Computed values

According to RPBE on r2SCAN+rVV10 geometries, isolated Cs atom on defective free-standing ML 1T-PtS2 (one V_S, upper S sublayer) (remark: the same calculation in r2SCAN+rVV10 missed its lab check) has an energy relative to an adatom on the pristine sheet (at its deepest site) of -0.77 eV and an energy relative to an adatom on the pristine sheet (at the transition state for passing through) of 5.32 eV.
At the r2SCAN+rVV10 level, one Sb atom on free-standing monolayer 1T-ZrS2 with two S vacancies, one in each face and as close as they can be (remark: this method missed its lab check; may not be converged; the empty opening is metastable) shows an energy relative to an adatom on the pristine sheet (at the transition state for passing through) of -1.49 eV.
At the RPBE on r2SCAN+rVV10 geometries level, Co single atom + V_S(top) + V_S(bottom), nearest pair, in free-standing 1T-PtS2 monolayer (remark: the same calculation in r2SCAN+rVV10 missed its lab check; the empty opening is metastable) shows an energy relative to an adatom on the pristine sheet (at the transition state for passing through) of -0.91 eV.
According to RPBE on r2SCAN+rVV10 geometries, a single Mn atom on free-standing graphene with a single C vacancy (biaxial tension, 2%) (remark: the same calculation in r2SCAN+rVV10 missed its lab check) has an energy relative to an adatom on the pristine sheet (at its deepest site) of -6.18 eV and an energy relative to an adatom on the pristine sheet (at the transition state for passing through) of -3.90 eV.